Crystal & Symmetry & System & Method & Calculated minimum direct band gap [eV] \\
\hline
Ba$_{3}$CdO$_{4}$ & Cmmm & lattice fixed to that of Ba$_{3}$SrO$_{4}$ & DFT (r2SCAN) & 2.013 \\
C$_{10}$H$_{6}$Se$_{2}$ & P$\bar{1}$ & - & HSEsol & 3.155 \\